Ru2Al3 in I4/mmm, (001) surface, 14.3 Å film; DFT-LDA; workfunction: 3.48 eV
Si7Ge in Cm; DFT (PBE); calculated max. energy gap near EF: 0.397 eV; calculated gap between the highest occupied and lowest unoccupied levels: 0.397 eV
PbMgSeTe in R3m, (11-20) surface, 4.3 Å film; PET-MAD-S 1.6 (machine-learned potential); surface energy per unit area: 0.20 J m⁻²
(0 1 0) SiCO4 surface in #9, 11.7 Å slab; PBE+D3; E_vac − E_CBM: 5.44 eV
(0 1 0) ordered NbAs1.5P0.5 surface in #8, 8.3 Å slab; rev-vdW-DF2 (remark: doubtful: it includes the strain energy of another functional's geometry); surface energy per unit area: 1.86 J m⁻²
Ba2SrTi3O9 in #8, Zr on the Ti site (Zr_Ti) (site 3 of 3), 1 out of 6; DFT (PBE); lattice constant a: 9.966 Å; length of lattice vector b: 5.707 Å; c lattice constant: 7.006 Å; average of the 3 shortest interatomic distances from the doping site: 2.051 Å; ΔV/V (per-atom volumes): 2.093 %
ordered Ga0.8Al0.2P in #8, neutral P vacancy (V_P) (site 4 of 5), 30-atom supercell; DFT (PBE); average outward movement of the atoms coordinating the defect site: -0.151 Å; maximum displacement of a host atom from its unrelaxed position: 0.431 Å
Ga7Te10 in #155, neutral Te vacancy (V_Te) (site 5 of 5), 34-atom supercell; DFT (PBE); average outward movement of the atoms coordinating the defect site: -0.134 Å; maximum displacement of a host atom from its unrelaxed position: 0.867 Å
Si2CGe in R3m; DFT (PBEsol); lattice constant a: 3.402 Å; c lattice constant: 35.85 Å
TaMo2S5Se in #8, freestanding sheet, 2-layer-thick film; optB88-vdW (remark: doubtful); workfunction: 6.12 eV
ZrSnS2TeSe, sheet; DFT (PBEsol); alloy formation energy referenced to the corresponding ZrSnS2Se2 and ZrSnS2Te2 sheets: 0.254 meV atom⁻¹
(1 0 0) Ga3As2P surface in #119, 6.0 Å slab; DFT-LDA; E_vac − E_CBM: 5.10 eV